DFT results

With HISS, we obtain for substitutional Te on the Cl site in a sheet of ScOCl (substitution level 1/8) (remark: doubtful) an ionization potential of 7.31 eV.
With r2SCAN+D3(BJ), we obtain for substitutional Zn on the Sb site in a sheet of SbBO$_3$ (substitution level 1/6) (remark: doubtful) an ionization potential of 6.04 eV.
With PBEsol, we obtain for the (100) surface of In3N2P (space group Imm2) (5.6 Å film) an ionization potential of 5.14 eV.
With r²SCAN, we obtain for the (11$\bar{2}$0) surface plane of SnGe$_4$S$_4$Te (space group R3m) (7.8-Å-thick slab) an ionization potential of 4.95 eV.
Calculations on the (010) surface plane of Cd$_2$Zn$_3$S$_5$ (space group Cm) (3.9-Å-thick slab) with HISS yield an ionization potential of 7.08 eV.
With r²SCAN, we obtain for the (11$\bar{2}$0) surface plane of Rb$_2$YScS$_4$ (space group P$\bar{3}$m1) (3.9-Å-thick slab) an ionization potential of 5.39 eV.
Calculations on the (10$\bar{1}$0) surface plane of ThNF (space group R$\bar{3}$m) (3.4-Å-thick slab) with r²SCAN yield an ionization potential of 4.83 eV.
With EV93, we obtain for the (100) surface plane of MgHg$_2$Se$_3$ (space group Imm2) (8.6-Å-thick slab) an ionization potential of 5.36 eV.
With r²SCAN, we obtain for the (010) surface plane of Al$_5$P$_3$As$_2$ (space group Cm) (3.9-Å-thick slab) an ionization potential of 6.13 eV.
Calculations on the (010) surface plane of Y$_2$Zr$_2$O$_7$ (space group C2/m) (14.1-Å-thick slab) with LDA yield an ionization potential of 6.02 eV.
Calculations on the (010) surface plane of Cd$_4$HgS$_4$Te (space group Cm) (4.2-Å-thick slab) with HISS yield an ionization potential of 6.56 eV.
Calculations on the (100) surface of Pb3SeTe2 (space group P4/nmm) (11.3 Å film) with SCAN+rVV10 yield an ionization potential of 4.86 eV.
With BEEF-vdW, we obtain for the (100) surface plane of Ba$_2$MgP$_2$ (space group Cmc2$_1$) (4.4-Å-thick slab) an ionization potential of 2.70 eV.
With HISS, we obtain for the (010) surface plane of SrCa$_5$Se$_6$ (space group C2/m) (18.9-Å-thick slab) an ionization potential of 5.22 eV.
Calculations on the (100) surface plane of MgCd$_2$S$_2$Se (space group Imm2) (4.1-Å-thick slab) with mTASK yield an ionization potential of 6.21 eV.
With r²SCAN, we obtain for the (11$\bar{2}$0) surface plane of MgHgTe$_2$ (space group P3m1) (4.6-Å-thick slab) an ionization potential of 5.84 eV.
With HSE12, we obtain for the (100) surface plane of stannite Cu$_2$HgSiTe$_4$ (15.2-Å-thick slab) an ionization potential of 5.10 eV.
Calculations on a 2D slab of YHBrI (space group R3m) (2-layer) with TASK (remark: doubtful) yield an ionization potential of 6.68 eV.
Calculations on the (010) surface plane of CsHIF$_7$ (space group P$\bar{1}$) (15.5-Å-thick slab) with r²SCAN yield an ionization potential of 8.43 eV.
With PBEsol, we obtain for the (11$\bar{2}$0) surface plane of SrHOCl (space group P6$_3$mc) (4.1-Å-thick slab) an ionization potential of 6.18 eV.
Calculations on the (001) surface plane of RbPO$_3$ (space group P2$_1$/c) (12.0-Å-thick slab) with TASK yield an ionization potential of 6.40 eV.
Calculations on a 2D slab of WMoO$_6$ (space group Pm) (2-layer) with HSE06 (remark: doubtful) yield an ionization potential of 8.70 eV.
With r²SCAN, we obtain for the (010) surface plane of Y$_2$LuScO$_6$ (space group P2$_1$/c) (10.9-Å-thick slab) an ionization potential of 5.60 eV.
With HSE06, we obtain for a (110) film of Al2Se3 (about 7 Å thick) an ionization potential of 6.83 eV.